First-principles data

Within r2SCAN, the (103) surface of Hg2SnSiAs4 (I-4) is found to have a surface energy per unit area of 0.52 J m⁻².